First-principles data

Formula & Case & Theory & Remark & Result \\
\hline
hydrogen interstitial (H_i) in amorphous In-Ga oxide with In:Ga = 3:1 & avg. over sites & HSE06 + transition-state theory with r²SCAN prefactors & a learned potential made the glass; not checked against measurements & log10 of the intersite proton jump rate in Hz at 100 °C, lowest-barrier hop between O sites, charge state +1 6.8; log10 of the intersite proton jump rate in Hz at 250 °C, lowest-barrier hop between O sites, charge state +1 8.3; log10 of the intersite proton jump rate in Hz at 400 °C, lowest-barrier hop between O sites, charge state +1 9.3 \\
oxygen vacancy containing two hydrogen atoms, low-density amorphous InGaZnO$_4$, 5.24 g/cc & avg. over sites & r²SCAN + transition-state theory & a learned potential made the glass; not checked against measurements & decimal logarithm of the per-second rate of the lowest-barrier step from two metal-bonded H to H$_2$ at 100 °C, charge 0 -3.9; decimal logarithm of the per-second rate of the lowest-barrier step from two metal-bonded H to H$_2$ at 250 °C, charge 0 0.9; decimal logarithm of the per-second rate of the lowest-barrier step from two metal-bonded H to H$_2$ at 400 °C, charge 0 3.7 \\
O vacancy holding two H in amorphous In-Zn oxide (In:Zn = 1:5) & avg. over sites & HSE06 (relaxed in HSE06) + transition-state theory with r²SCAN prefactors & a learned potential made the glass; not checked against measurements; a larger cell would probably lower r2SCAN's barrier at most sites & lg of the lowest-barrier 2 metal–H → metal–H + hydroxyl rate in s⁻¹, 0 charge state, 100 °C -0.9; lg of the lowest-barrier 2 metal–H → metal–H + hydroxyl rate in s⁻¹, 0 charge state, 250 °C 3.2; lg of the lowest-barrier 2 metal–H → metal–H + hydroxyl rate in s⁻¹, 0 charge state, 400 °C 5.5 \\
missing oxygen atom in amorphous In-Zn oxide with an In-to-Zn atomic ratio of 1:1 & avg. over sites & HSE06 + transition-state theory with r²SCAN prefactors & a learned potential made the glass; not checked against measurements & log10 of the vacancy hop rate (s⁻¹), lowest-barrier hop, charge state +2, 100 °C 4.7; log10 of the vacancy hop rate (s⁻¹), lowest-barrier hop, charge state +2, 250 °C 6.9; log10 of the vacancy hop rate (s⁻¹), lowest-barrier hop, charge state +2, 400 °C 8.3 \\
interstitial H$_2$ in amorphous InGaZnO_x (In:Ga:Zn = 3:1:2) & mean over near-void sites & HSE06 + transition-state theory with r²SCAN prefactors & a learned potential made the glass; not checked against measurements & common logarithm of the H$_2$ jump rate over the lowest barrier, per second, 100 °C, charge state 0 -1.1; common logarithm of the H$_2$ jump rate over the lowest barrier, per second, 250 °C, charge state 0 2.7; common logarithm of the H$_2$ jump rate over the lowest barrier, per second, 400 °C, charge state 0 4.8 \\
O-vacancy defect in a-In-Ga-Zn-O of metal composition In:Ga:Zn = 1:3:6 (atomic) & avg. over sites & HSE06 + transition-state theory with r²SCAN prefactors & a learned potential made the glass; not checked against measurements & log10 of the vacancy hop rate (s⁻¹), lowest-barrier hop, charge state +2, 100 °C 3.4; log10 of the vacancy hop rate (s⁻¹), lowest-barrier hop, charge state +2, 250 °C 6.2; log10 of the vacancy hop rate (s⁻¹), lowest-barrier hop, charge state +2, 400 °C 7.7 \\
an O vacancy holding one H in amorphous In2O3 & mean over sites & HSE06 + transition-state theory with r²SCAN prefactors & a learned potential made the glass; not checked against measurements; in r2SCAN it would probably ionise first at most sites & log10 of the jump rate in Hz at 100 °C, lowest-barrier H hop between metal neighbours, charge state +1 -10.6; log10 of the jump rate in Hz at 250 °C, lowest-barrier H hop between metal neighbours, charge state +1 -3.7; log10 of the jump rate in Hz at 400 °C, lowest-barrier H hop between metal neighbours, charge state +1 0.1 \\
a-In-Ga-Zn-O (In:Ga:Zn = 1:4:1) containing an H_i defect & avg. over sites & DD-PBE0 + transition-state theory with r²SCAN prefactors & a learned potential made the glass; not checked against measurements & log10 of the intersite proton jump rate in Hz at 100 °C, lowest-barrier hop between O sites, charge state +1 4.5; log10 of the intersite proton jump rate in Hz at 250 °C, lowest-barrier hop between O sites, charge state +1 6.9; log10 of the intersite proton jump rate in Hz at 400 °C, lowest-barrier hop between O sites, charge state +1 8.3 \\
O vacancy holding two H in amorphous In-Ga-Zn oxide (In:Ga:Zn = 4:1:1) & avg. over sites & r²SCAN + transition-state theory & a learned potential made the glass; not checked against measurements; in r2SCAN it would probably ionise first at some sites & log10 of the jump rate in Hz at 100 °C, lowest-barrier H hop between metal neighbours, charge state 0 1.8; log10 of the jump rate in Hz at 250 °C, lowest-barrier H hop between metal neighbours, charge state 0 5.0; log10 of the jump rate in Hz at 400 °C, lowest-barrier H hop between metal neighbours, charge state 0 6.7 \\
O vacancy holding two H in amorphous In-Ga-Zn oxide (In:Ga:Zn = 2:1:1) & avg. over sites & r²SCAN + transition-state theory & a learned potential made the glass; not checked against measurements & log10 of the jump rate in Hz at 100 °C, lowest-barrier H hop between metal neighbours, charge state 0 6.1; log10 of the jump rate in Hz at 250 °C, lowest-barrier H hop between metal neighbours, charge state 0 8.1; log10 of the jump rate in Hz at 400 °C, lowest-barrier H hop between metal neighbours, charge state 0 9.2 \\
O vacancy holding two H in amorphous In-Ga-Zn oxide (In:Ga:Zn = 5:1:3) & avg. over sites & r²SCAN + transition-state theory & a learned potential made the glass; not checked against measurements & log10 of the jump rate in Hz at 100 °C, lowest-barrier H hop between metal neighbours, charge state 0 3.4; log10 of the jump rate in Hz at 250 °C, lowest-barrier H hop between metal neighbours, charge state 0 6.3; log10 of the jump rate in Hz at 400 °C, lowest-barrier H hop between metal neighbours, charge state 0 7.9 \\
missing oxygen atom in amorphous In-Ga oxide with an In-to-Ga atomic ratio of 1:5 & avg. over sites & DD-PBE0 + transition-state theory with r²SCAN prefactors & a learned potential made the glass; not checked against measurements; only 12 of 32 sites gave a value; in r2SCAN it would probably ionise first at most sites; a larger cell would probably lower r2SCAN's barrier at most sites & log10 of the vacancy hop rate (s⁻¹), lowest-barrier hop, charge state 0, 100 °C -15.0; log10 of the vacancy hop rate (s⁻¹), lowest-barrier hop, charge state 0, 250 °C -6.6; log10 of the vacancy hop rate (s⁻¹), lowest-barrier hop, charge state 0, 400 °C -1.9 \\
O vacancy holding two H in amorphous In-Ga-Zn oxide (In:Ga:Zn = 5:1:6) & avg. over sites & DD-PBE0 + transition-state theory with r²SCAN prefactors & a learned potential made the glass; not checked against measurements; a larger cell would probably lower r2SCAN's barrier at some sites & lg of the lowest-barrier 2 metal–H → metal–H + hydroxyl rate in s⁻¹, 0 charge state, 100 °C -3.4; lg of the lowest-barrier 2 metal–H → metal–H + hydroxyl rate in s⁻¹, 0 charge state, 250 °C 1.4; lg of the lowest-barrier 2 metal–H → metal–H + hydroxyl rate in s⁻¹, 0 charge state, 400 °C 4.1 \\
a-In-Ga-Zn-O (In:Ga:Zn = 10:1:1) containing an H_i defect & avg. over sites & HSE06 (relaxed in HSE06) + transition-state theory with r²SCAN prefactors & a learned potential made the glass; not checked against measurements & log10 of the intersite proton jump rate in Hz at 100 °C, lowest-barrier hop between O sites, charge state +1 4.9; log10 of the intersite proton jump rate in Hz at 250 °C, lowest-barrier hop between O sites, charge state +1 7.2; log10 of the intersite proton jump rate in Hz at 400 °C, lowest-barrier hop between O sites, charge state +1 8.5 \\
an O vacancy in amorphous In-Ga-Zn oxide (In:Ga:Zn = 1:1:2) & mean over sites & DD-PBE0 + transition-state theory with r²SCAN prefactors & a learned potential made the glass; not checked against measurements; in r2SCAN it would probably ionise first at most sites; a larger cell would probably lower r2SCAN's barrier at some sites & log10 of the vacancy hop rate (s⁻¹), lowest-barrier hop, charge state 0, 100 °C -11.7; log10 of the vacancy hop rate (s⁻¹), lowest-barrier hop, charge state 0, 250 °C -4.3; log10 of the vacancy hop rate (s⁻¹), lowest-barrier hop, charge state 0, 400 °C -0.3 \\
O vacancy holding two H in amorphous In-Ga-Zn oxide (In:Ga:Zn = 3:2:1) & avg. over sites & DD-PBE0 + transition-state theory with r²SCAN prefactors & a learned potential made the glass; not checked against measurements; in r2SCAN it would probably ionise first at some sites & lg of the lowest-barrier 2 metal–H → metal–H + hydroxyl rate in s⁻¹, 0 charge state, 100 °C -4.0; lg of the lowest-barrier 2 metal–H → metal–H + hydroxyl rate in s⁻¹, 0 charge state, 250 °C 0.9; lg of the lowest-barrier 2 metal–H → metal–H + hydroxyl rate in s⁻¹, 0 charge state, 400 °C 3.6 \\
O-vacancy defect in a-In-Ga-Zn-O of metal composition In:Ga:Zn = 1:1:4 (atomic) & avg. over sites & HSE06 (relaxed in HSE06) + transition-state theory with r²SCAN prefactors & a learned potential made the glass; not checked against measurements & log10 of the vacancy hop rate (s⁻¹), lowest-barrier hop, charge state +2, 100 °C 4.7; log10 of the vacancy hop rate (s⁻¹), lowest-barrier hop, charge state +2, 250 °C 7.1; log10 of the vacancy hop rate (s⁻¹), lowest-barrier hop, charge state +2, 400 °C 8.5 \\
missing oxygen atom in amorphous Ga-Zn oxide with an Ga-to-Zn atomic ratio of 1:2 & avg. over sites & DD-PBE0 + transition-state theory with r²SCAN prefactors & a learned potential made the glass; not checked against measurements; in r2SCAN it would probably ionise first at most sites; a larger cell would probably lower r2SCAN's barrier at some sites & log10 of the vacancy hop rate (s⁻¹), lowest-barrier hop, charge state 0, 100 °C -9.7; log10 of the vacancy hop rate (s⁻¹), lowest-barrier hop, charge state 0, 250 °C -2.9; log10 of the vacancy hop rate (s⁻¹), lowest-barrier hop, charge state 0, 400 °C 0.8 \\
O vacancy occupied by a single H atom in amorphous In-Ga-Zn-O (In:Ga:Zn = 1:3:2) & avg. over sites & HISS + transition-state theory with r²SCAN prefactors & a learned potential made the glass; not checked against measurements & log10 hopping rate [s⁻¹], metal-bound H to OH, lowest-E$_a$ hop, charge state +1, 100 °C -5.4; log10 hopping rate [s⁻¹], metal-bound H to OH, lowest-E$_a$ hop, charge state +1, 250 °C -0.1; log10 hopping rate [s⁻¹], metal-bound H to OH, lowest-E$_a$ hop, charge state +1, 400 °C 2.9 \\
an interstitial H2 molecule in amorphous In-Ga-Zn oxide (In:Ga:Zn = 2:1:2) & mean over sites beside voids & HSE06 + transition-state theory with r²SCAN prefactors & a learned potential made the glass; not checked against measurements & log10(Γ/s⁻¹) of the minimum-barrier H$_2$ → H(metal) + hydroxyl transition, q = 0, T = 100 °C 7.6; log10(Γ/s⁻¹) of the minimum-barrier H$_2$ → H(metal) + hydroxyl transition, q = 0, T = 250 °C 8.9; log10(Γ/s⁻¹) of the minimum-barrier H$_2$ → H(metal) + hydroxyl transition, q = 0, T = 400 °C 9.6 \\
V_O filled by one H in amorphous In-Zn-O, In:Zn = 5:1 & avg. over sites & r²SCAN + transition-state theory & a learned potential made the glass; not checked against measurements; only 10 of 21 sites gave a value; in r2SCAN it would probably ionise first at most sites & log10 of the jump rate in Hz at 100 °C, lowest-barrier H hop between metal neighbours, charge state +1 -7.8; log10 of the jump rate in Hz at 250 °C, lowest-barrier H hop between metal neighbours, charge state +1 -1.8; log10 of the jump rate in Hz at 400 °C, lowest-barrier H hop between metal neighbours, charge state +1 1.5 \\
V_O filled by one H in amorphous Ga-Zn-O, Ga:Zn = 2:1 & avg. over sites & HSE06 + transition-state theory with r²SCAN prefactors & a learned potential made the glass; not checked against measurements & log10 of the jump rate in Hz at 100 °C, lowest-barrier H hop between metal neighbours, charge state +1 -11.7; log10 of the jump rate in Hz at 250 °C, lowest-barrier H hop between metal neighbours, charge state +1 -4.5; log10 of the jump rate in Hz at 400 °C, lowest-barrier H hop between metal neighbours, charge state +1 -0.5 \\
an O vacancy holding two H in amorphous In-Zn oxide (In:Zn = 1:3) & mean over sites & DD-PBE0 + transition-state theory with r²SCAN prefactors & a learned potential made the glass; not checked against measurements; in r2SCAN it would probably ionise first at some sites; a larger cell would probably lower r2SCAN's barrier at some sites & lg of the lowest-barrier 2 metal–H → metal–H + hydroxyl rate in s⁻¹, 0 charge state, 100 °C -3.1; lg of the lowest-barrier 2 metal–H → metal–H + hydroxyl rate in s⁻¹, 0 charge state, 250 °C 1.5; lg of the lowest-barrier 2 metal–H → metal–H + hydroxyl rate in s⁻¹, 0 charge state, 400 °C 4.1 \\
O-vacancy defect in a-In-Ga-Zn-O of metal composition In:Ga:Zn = 2:1:3 (atomic) & avg. over sites & HSE06 + transition-state theory with r²SCAN prefactors & a learned potential made the glass; not checked against measurements & log10 of the vacancy hop rate (s⁻¹), lowest-barrier hop, charge state +2, 100 °C 5.6; log10 of the vacancy hop rate (s⁻¹), lowest-barrier hop, charge state +2, 250 °C 7.7; log10 of the vacancy hop rate (s⁻¹), lowest-barrier hop, charge state +2, 400 °C 8.8 \\
O vacancy holding two H in amorphous Ga-Zn oxide (Ga:Zn = 5:1) & avg. over sites & HSE06 + transition-state theory with r²SCAN prefactors & a learned potential made the glass; not checked against measurements & log10 of the jump rate in Hz at 100 °C, lowest-barrier H hop between metal neighbours, charge state 0 0.9; log10 of the jump rate in Hz at 250 °C, lowest-barrier H hop between metal neighbours, charge state 0 4.3; log10 of the jump rate in Hz at 400 °C, lowest-barrier H hop between metal neighbours, charge state 0 6.2 \\
an interstitial H2 molecule in amorphous In-Ga oxide (In:Ga = 2:1) & mean over sites beside voids & r²SCAN + transition-state theory & a learned potential made the glass; not checked against measurements & log10(Γ/s⁻¹) of the minimum-barrier H$_2$ → H(metal) + hydroxyl transition, q = 0, T = 100 °C 3.9; log10(Γ/s⁻¹) of the minimum-barrier H$_2$ → H(metal) + hydroxyl transition, q = 0, T = 250 °C 6.3; log10(Γ/s⁻¹) of the minimum-barrier H$_2$ → H(metal) + hydroxyl transition, q = 0, T = 400 °C 7.6 \\
an O vacancy holding one H in amorphous Ga2O3 & mean over sites & HSE06 + transition-state theory with r²SCAN prefactors & a learned potential made the glass; not checked against measurements & log10 hopping rate [s⁻¹], metal-bound H to OH, lowest-E$_a$ hop, charge state +1, 100 °C -4.4; log10 hopping rate [s⁻¹], metal-bound H to OH, lowest-E$_a$ hop, charge state +1, 250 °C 0.5; log10 hopping rate [s⁻¹], metal-bound H to OH, lowest-E$_a$ hop, charge state +1, 400 °C 3.3 \\
an O vacancy holding one H in amorphous In-Sn-Zn oxide (In:Sn:Zn = 3:1:2) & mean over sites & DD-PBE0 + transition-state theory with r²SCAN prefactors & a learned potential made the glass; not checked against measurements; in r2SCAN it would probably ionise first at some sites & log10 of the jump rate in Hz at 100 °C, lowest-barrier H hop between metal neighbours, charge state +1 -6.8; log10 of the jump rate in Hz at 250 °C, lowest-barrier H hop between metal neighbours, charge state +1 -1.1; log10 of the jump rate in Hz at 400 °C, lowest-barrier H hop between metal neighbours, charge state +1 2.1 \\
hydrogen interstitial (H_i) in amorphous In-Ga oxide with In:Ga = 1:1 & avg. over sites & HSE06 (relaxed in HSE06) + transition-state theory with r²SCAN prefactors & a learned potential made the glass; not checked against measurements; only 9 of 32 sites gave a value; in r2SCAN it would probably ionise first at some sites; a larger cell would probably lower r2SCAN's barrier at some sites & log10 hopping rate [s⁻¹], metal-bound H to OH, lowest-E$_a$ hop, charge state -1, 100 °C -0.9; log10 hopping rate [s⁻¹], metal-bound H to OH, lowest-E$_a$ hop, charge state -1, 250 °C 3.2; log10 hopping rate [s⁻¹], metal-bound H to OH, lowest-E$_a$ hop, charge state -1, 400 °C 5.5 \\
interstitial H$_2$ in amorphous InGaZnO_x (In:Ga:Zn = 2:2:1) & mean over near-void sites & HSE06 (relaxed in HSE06) + transition-state theory with r²SCAN prefactors & a learned potential made the glass; not checked against measurements & log10(Γ/s⁻¹) of the minimum-barrier H$_2$ → H(metal) + hydroxyl transition, q = 0, T = 100 °C 3.6; log10(Γ/s⁻¹) of the minimum-barrier H$_2$ → H(metal) + hydroxyl transition, q = 0, T = 250 °C 6.0; log10(Γ/s⁻¹) of the minimum-barrier H$_2$ → H(metal) + hydroxyl transition, q = 0, T = 400 °C 7.3 \\
O vacancy holding two H in amorphous In-Ga-Zn oxide (In:Ga:Zn = 2:3:1) & avg. over sites & HISS + transition-state theory with r²SCAN prefactors & a learned potential made the glass; not checked against measurements & lg of the lowest-barrier 2 metal–H → metal–H + hydroxyl rate in s⁻¹, 0 charge state, 100 °C -8.0; lg of the lowest-barrier 2 metal–H → metal–H + hydroxyl rate in s⁻¹, 0 charge state, 250 °C -2.0; lg of the lowest-barrier 2 metal–H → metal–H + hydroxyl rate in s⁻¹, 0 charge state, 400 °C 1.5 \\
interstitial H$_2$ in amorphous InGaZnO_x (In:Ga:Zn = 3:1:1) & mean over near-void sites & r²SCAN + transition-state theory & a learned potential made the glass; not checked against measurements & log10(Γ/s⁻¹) of the minimum-barrier H$_2$ → H(metal) + hydroxyl transition, q = 0, T = 100 °C 6.1; log10(Γ/s⁻¹) of the minimum-barrier H$_2$ → H(metal) + hydroxyl transition, q = 0, T = 250 °C 7.8; log10(Γ/s⁻¹) of the minimum-barrier H$_2$ → H(metal) + hydroxyl transition, q = 0, T = 400 °C 8.8 \\